Within PBEsol, a 2D form of MoS2 (in the MoSe2 lattice) is found to have an electron affinity of 4.8 eV. A sheet of BiInSeTe2 was studied in r2SCAN+D3(BJ) (remark: doubtful), where its electron affinity equals 4.4 eV. A 2D form of S6SnTiZr was studied in HSE06, where its electron affinity equals 5.7 eV. Within optB88-vdW, a 2D form of Bi2InSbTe6 (under an in-plane biaxial strain of +0.5%) (remark: doubtful) is found to have an electron affinity of 4.7 eV. A 2D form of GaTe was studied in PBE, where its electron affinity equals 3.9 eV. Within optB88-vdW, a 2D form of CaH4O4Zn is found to have an electron affinity of 1.4 eV. A 2D form of MoTe2 was studied in r2SCAN+rVV10, where its electron affinity equals 3.9 eV. A 2D form of H2O2Zn (under an in-plane biaxial strain of +0.5%) was studied in r2SCAN, where its electron affinity equals 1.1 eV. A sheet of InS (-1% biaxial strain in its plane) was studied in rSCAN, where its electron affinity equals 3.7 eV. A 2D form of ClIn (in the InBr lattice) was studied in PBE, where its electron affinity equals 2.6 eV. A sheet of RuNiCl6 was studied in PBEsol, where its electron affinity equals 5.9 eV. Within WC, a 2D form of S2Zr (-0.75% uniaxial strain along the shortest lattice vector) is found to have an electron affinity of 5.4 eV.